Calculated properties

PBEsol run on trigonal AlAsBN [P3m1, no. 156] finished: theoretical energy gap = 0.4 eV